With ωB97X-D3(BJ), we obtain for the product complex of the gas-phase reaction Hf(MeCp)2(CH3)2 + Si(OH)(CH3)(OSiH3)2 → Hf(OSi(CH3)(OSiH3)2)(MeCp)(CH3)2 + MeCpH (singlet; second reactant: a molecular model of a silanol beside a methyl; surface modeled: a low-k organosilicate; MeCpH: 1-methylcyclopentadiene) a length of the Hf–C bond that is cleaved in the reaction of 4.20 Å, a MBO(Hf–C) for the bond broken during the reaction of 0.00, a length of the H–O bond that is cleaved in the reaction of 3.30 Å, a MBO(H–O) for the bond broken during the reaction of 0.00, a hafnium–oxygen distance for the bond that the reaction forms of 1.97 Å and a hafnium-oxygen bond order from Mayer analysis for the bond that the reaction forms of 0.89.